crystal; space group; system; functional; remark; result
Bi2CoTi4; #140; (101) slab, 8.7 Å thick film; r2SCAN meta-GGA; -; average DOS within approximately ±0.2 eV of the Fermi level 1.017 states/eV per atom
NbHf4N4; #87; -; HSE06 hybrid DFT; -; average DOS within approximately ±0.2 eV of the Fermi level 0.243 states/eV per atom
GaAlAsSb; Pmm2; -; DFT-LDA; doubtful: it includes the strain energy of another functional's geometry; ΔHf -0.24 eV atom⁻¹
In2AgCa3; #123; (110) slab, 13.1 Å thick film; r2SCAN+SOC; doubtful; average DOS within approximately ±0.2 eV of the Fermi level 0.515 states/eV per atom
Zr6AlN; R-3; (11-20) surface, 4.2 Å film; N12; -; average DOS within approximately ±0.2 eV of the Fermi level 1.338 states/eV per atom
Rh3IrBa4Sb4F4; #121; -; DFT (PBEsol); -; average volume per atom 22.0 Å³ per atom
Ta2ReS5Se; Cm; sheet, 1 layer; r2SCAN+D3(BJ); -; average DOS within approximately ±0.2 eV of the Fermi level 0.402 states/eV per atom
TiMoSi; Pnma; -; r2SCAN meta-GGA; -; average DOS within approximately ±0.4 eV of the Fermi level 0.474 states/eV per atom
ZnKRb3P2; #160; -; DFT (PBEsol); doubtful; static εr 8.8
YSeF; #194; (10-10) slab, 7.0 Å thick film; r2SCAN meta-GGA; -; γ_surf 0.84 J/m2
Zn2Ge2P3Sb; #5; -; r2SCAN meta-GGA; -; "hole effective mass (harmonic mean over directions) 0.183 mₑ; VRH shear modulus G 47.48 GPa; Young's modulus E in the Hill approximation 117.3 GPa; Hill-averaged Poisson ratio 0.235; polycrystalline longitudinal elastic wave velocity vl 5.418 km s⁻¹; S-wave velocity of the polycrystalline material 3.188 km s⁻¹"
MnMoV2; #216; (110) slab, 6.2 Å thick film; N12; doubtful: it includes the strain energy of another functional's geometry; γ_surf 3.17 J/m2
CuPbSrO3; #15; -; r2SCAN meta-GGA; -; "theoretical density 7.625 g cm⁻³; mean NN distance 2.142 angstrom; cell parameter a 5.278 angstrom; lattice constant b 12.76 angstrom; lattice parameter c 5.291 angstrom; ∠(a, c) of the conventional cell 96.50 °"
CoMn; #51; (100) slab, 5.8 Å thick film; DFT (PBEsol); doubtful; computed band-gap energy 0.00 eV
SrLa2Cu6; -; (10-10) film, about 13 Å thick ({11-20} on the underlying hexagonal axes), with Li for the outermost Cu; HSE06 hybrid DFT; -; computed band-gap energy 0.00 eV
MoReS2Se2; Pm; -; rev-vdW-DF2; -; average DOS within approximately ±0.2 eV of the Fermi level 0.470 states/eV per atom
ZnSr2PAs; #36; (100) slab, 6.3 Å thick film; HISS; -; computed minimum direct energy gap 0.904 eV
HgIn2S4; I41/amd; neutral S interstitial, 28-atom cell; r2SCAN-L; doubtful; "net spin magnetic moment per cell 0.101 Bohr magnetons; largest single-site spin moment (m_max) 0.032 Bohr magnetons"
V3SrO7; #59; Au_V (10-fold site), doped with 16.7% gold; PBEsol+DMFT; -; "largest persistent d-electron local moment in the paramagnet 1.021 Bohr magnetons; largest instantaneous d-shell moment m_inst 1.643 Bohr magnetons"
BaZrWN4; P21/m; -; DFT (PBEsol); -; ΔHf -1.03 eV atom⁻¹
NiPt2Fe; #119; (100) slab, 9.3 Å thick film; r2SCAN meta-GGA; -; γ_surf 2.22 J/m2
Ag5Mg5Ba2; #47; -; BEEF-vdW; -; ΔHf -0.22 eV atom⁻¹
SnAgY2; #123; -; r2SCAN+rVV10; -; average DOS within approximately ±0.4 eV of the Fermi level 0.712 states/eV per atom
AgRhLa2Mg4; #38; Y_La (13-fold site), 1 of 8 replaced; DFT (PBEsol); -; substitution energy 0.02 eV